According to PBEsol on r2SCAN geometries, dissolved Cr in ZrB2 (P6/mmm) (rich limits set by the pure elements or spontaneous vacancies, ignoring other compounds) (remark: the same calculation in r2SCAN missed its lab check; may not be converged with the cell's size; this route is in doubt) has a Q (V_Zr mechanism, equilibrium, Zr-rich, from the most stable site) of 10.73 eV and an equilibrium Ea for Zr-vacancy-assisted diffusion from the ground-state site, B-rich of 7.49 eV.